Simulation summary

When the gas-phase dissociative electron attachment e⁻ + ZnMe2(OMe2) → ZnMe(OMe2) + CH3⁻ is calculated with r2SCAN-D4//ωB97X-D3(BJ) (remark: not checked against measurements), the minimum energy thermochemically required for the reaction at 0 K is 3.10 eV.

We ran B2GP-PLYP-D3(BJ)//ωB97X-D3(BJ) on the gas-phase ion-pair formation e⁻ + FeCp(SiH3)(CO) → FeCp(CO)⁺ + SiH3⁻ + e⁻ (remark: not checked against measurements; spin-contaminated; a ground state's spin is unsure) and found that its minimum energy thermochemically required for the reaction at 0 K is 8.21 eV.

When the gas-phase dissociative electron attachment e⁻ + MoCl(NCMe) → Mo(NCMe) + Cl⁻ (NCMe: acetonitrile) is calculated with ωB97M-V//ωB97X-D3(BJ) (remark: not checked against measurements; a ground state's spin is unsure), the minimum energy thermochemically required for the reaction at 0 K is 1.00 eV.

When the gas-phase dissociative ionization e⁻ + RuCpMe → RuMe⁺ + Cp + 2 e⁻ is calculated with ωB97M-V//ωB97X-D3(BJ) (remark: not checked against measurements; a ground state's spin is unsure), the minimum energy thermochemically required for the reaction at 0 K is 11.36 eV.

We ran PBE0-D3(BJ)//ωB97X-D3(BJ) on dissociative ionization of gaseous ZrF4(PH3) into ZrF3(PH3) + F⁺ + 2 e⁻ by electron impact (remark: not checked against measurements) and found that its minimum energy thermochemically required for the reaction at 0 K is 23.95 eV.

When the gas-phase dissociative ionization e⁻ + GaMe(OMe)2 → Ga(OMe)2 + CH3⁺ + 2 e⁻ is calculated with CCSD(T)//ωB97X-D3(BJ) (remark: not checked against measurements), the minimum energy thermochemically required for the reaction at 0 K is 13.12 eV.

We ran CCSD(T)//ωB97X-D3(BJ) on the gas-phase ion-pair formation e⁻ + SbH2(tBu) → SbH(tBu)⁺ (rearranged) + H⁻ + e⁻ (remark: not checked against measurements) and found that its minimum energy thermochemically required for the reaction at 0 K is 9.66 eV.

When the formation of the SiHI⁺/F⁻ ion pair in electron collisions with free SiHFI molecules is calculated with r2SCAN-D4//ωB97X-D3(BJ) (remark: not checked against measurements), the minimum energy thermochemically required for the reaction at 0 K is 10.55 eV.